Hg2CdSTe2 in I-4m2 / PET-MAD-S 1.6 (machine-learned potential) / bulk elastic modulus: 43 GPa
Zn3In2Se6 in R3 / MACE-MPA-0 (machine-learned potential) / bulk elastic modulus: 39 GPa
Zr$_4$C$_2$PSe in P$\bar{6}$m2, same cell size and shape as Ti$_4$C$_2$PSe / MACE-MPA-0 (machine-learned potential) / bulk elastic modulus: 408 GPa
Fe$_4$Pd$_3$Ni in I4/mmm / SevenNet-l3i5 (machine-learned potential) / bulk elastic modulus: 169 GPa
Hg3ZnSTeSe2 in Amm2 / Stillinger-Weber (force field) / bulk elastic modulus: 58 GPa
Au$_3$PdSn$_3$ in R$\bar{3}$ / PET-OMat-S (machine-learned potential) / bulk elastic modulus: 58 GPa
Ru$_3$Pd$_3$Al$_5$Sn in Cmm2 / PET-OMAD-S (machine-learned potential) / bulk elastic modulus: 177 GPa
ZrCo$_2$In in Fm$\bar{3}$m / DFT (r2SCAN) / bulk elastic modulus: 144 GPa
Cs2NaLaF6 in No. 87, with the lattice vectors of Rb2NaLaF6 / DFT-PBEsol / bulk elastic modulus: 45 GPa
WPt4Ag3 in I4/mmm / DFT (r2SCAN) / bulk elastic modulus: 186 GPa
RbAlSbH in P6$_3$mc / DFT-PBEsol / bulk elastic modulus: 28 GPa
CeFe3B2 in P6/mmm / PET-OMat-S (machine-learned potential) / bulk elastic modulus: 198 GPa
RbYBiH in R3m, on the lattice of RbInBiH / PET-OMAD-S (machine-learned potential) / bulk elastic modulus: 24 GPa
ScMnRh$_2$ in P4/mmm / PET-OMat-S (machine-learned potential) / bulk elastic modulus: 143 GPa
SnH$_3$BrClF in Pnma / rVV10 / bulk elastic modulus: 6 GPa
BaAgCuAs$_2$ in P4/nmm / DFT-PBEsol / bulk elastic modulus: 77 GPa